(110) surface of silicon with every outermost atom terminated by a single hydrogen atom, etch step (*Si)(*SiH)2SiF + HCl(g) → (*SiH)2SiClF + *SiH (HCl breaking the Si-Si back bond), 1.25 nm² cell / HSE06-D3(BJ)//r2SCAN+rVV10 with a ωB97M-V cluster correction (remark: r2SCAN+rVV10 missed its lab check on barriers) / activation barrier (from the adsorbed state) 2.34 eV / transition-state energy (relative to the separated reactants) 2.11 eV / reverse barrier 2.79 eV
Cu substituting for one Al atom at a depth of 2.5 Å in Al/Sc-terminated Al₃Sc(111) / RPBE on rescaled rev-vdW-DF2 geometries (remark: the same calculation in rev-vdW-DF2 missed its lab check on pure metals) / substitution energy (Cu taken from solid Cu, Al returned to solid Al) 0.42 eV / segregation energy (from the like site 4.9 Å deep, negative if this site is favored) 0.17 eV